At the PBEsol level, δ′-NbN in P63/mmc (+2.4% biaxial strain in the (0001) plane, other dimensions held) shows a nearest-neighbor distance averaged over all atoms of 2.226 angstrom, a shortest N–neighbor distance in the first coordination shell of 2.226 angstrom and a distance from N to its farthest first-shell neighbor of 2.226 angstrom. At the PBEsol level, Zn2SeTe in P-4m2, tetragonal (+3% uniaxial strain along [001], other dimensions held) shows a nearest-neighbor distance averaged over all atoms of 2.532 angstrom, a shortest Se–neighbor distance in the first coordination shell of 2.501 angstrom and a distance from Se to its farthest first-shell neighbor of 2.501 angstrom. According to PBEsol, RhPtTi2 in P4/mmm, tetragonal (on the lattice of RhPtAl2) has a nearest-neighbor distance averaged over all atoms of 2.607 angstrom and a mean distance d_avg of the 14 nearest atoms from the Ti site of 2.790 angstrom. According to PBEsol, TiCu in P4/mmm, tetragonal (on the lattice of TiGa) has a nearest-neighbor distance averaged over all atoms of 2.771 angstrom and a mean distance d_avg of the 12 nearest atoms from the Cu site of 2.774 angstrom. According to PBEsol, cubic SrF2 in Fm-3m (-3.6% biaxial strain in the (001) plane, other dimensions held) has a nearest-neighbor distance averaged over all atoms of 2.438 angstrom, a shortest Sr–neighbor distance in the first coordination shell of 2.438 angstrom and a distance from Sr to its farthest first-shell neighbor of 2.438 angstrom. According to PBEsol, nickel monoaluminide in P4/mmm, tetragonal (on the lattice of NiCu) has a nearest-neighbor distance averaged over all atoms of 2.465 angstrom and a mean distance d_avg of the 12 nearest atoms from the Al site of 2.479 angstrom. At the PBEsol level, TaNbC in P3m1, trigonal (on the lattice of TaNbN) shows a nearest-neighbor distance averaged over all atoms of 2.163 angstrom and a mean distance d_avg of the 6 nearest atoms from the C site of 2.164 angstrom. According to PBEsol, yttrium oxysulphide in P-3m1, trigonal (on the lattice of La2O2S) has a nearest-neighbor distance averaged over all atoms of 2.432 angstrom and a mean distance d_avg of the 4 nearest atoms from the Y site of 2.361 angstrom.